Simulation summary

## hR24-tungsten triboride
GGA-PBEsol results
ρ: 9.90 g/cc
E_compound − E_competing phases: -8 meV atom⁻¹
density of states at the Fermi level: 0.09 per eV per atom

## TaGaSn (space group P4/nmm), (112) surface
r²SCAN results
surface formation energy: 0.7 J/m2

## PbI2 (space group Pnnm)
a search for surface states (r²SCAN+rVV10) results
remark: may differ on a face or cut of like energy
calculated intrusion of empty surface bands into the bulk gap: 0.00 eV
calculated intrusion of filled surface bands into the bulk gap: 0.12 eV
calculated portion of the bandgap spanned by surface states: 0.12 eV

## gadolinium oxycarbonate (space group Pbcn)
r²SCAN results
net spin moment: 0.0 μB per atom

## Sr₂PaN₃ (space group C2/m)
r²SCAN results
enthalpy of formation: -1.5 eV atom⁻¹

## matlockite-type lead bromofluoride
r²SCAN+rVV10 results
net spin moment: 0.0 μB per atom

## Ag₈In₃ (space group C2/m)
r²SCAN results
B0: 90 GPa

## SrAl₂SiC (space group Cmcm)
r²SCAN results
ρ: 3.33 g/cc
E_coh: 4.30 eV atom⁻¹
density of states at the Fermi level: 0.254 per eV per atom

## Laves phase KBi₂
r²SCAN+rVV10 results
enthalpy of formation: -0.4 eV atom⁻¹

## Pb₂Sc₄HfO₁₂ (space group P1), V_O× defect, O-rich
r²SCAN results
defect formation energy: 2.1 eV

## Cu₁₃O₁₂(O₂) (space group P1̄)
r²SCAN+U+rVV10 results
net spin moment: 0.0 μB per atom

## indium(III) phosphate (space group Pnma)
r²SCAN results
net spin moment: 0.0 μB per atom

## Na₁₁La₃H₈O₆ (space group Cmmm), site: La1
r²SCAN+U, at the ground state's structure results
estimated energy separation from the Ce³⁺ 5d state to the conduction band minimum: 0.46 eV

## Ca₂Sm₃Pt₃ (space group P6₃/mcm)
r²SCAN results
atomic volume: 25 Å³ per atom

## La₁₁CuNb₄O₂₈ (space group P1)
r²SCAN results
ρ: 6.18 g/cc
E_compound − E_competing phases: 44 meV atom⁻¹
E_coh: 6.83 eV atom⁻¹

## La₇Cu₈RhO₁₆ (space group P1̄)
r²SCANh results
enthalpy of formation: -2.3 eV atom⁻¹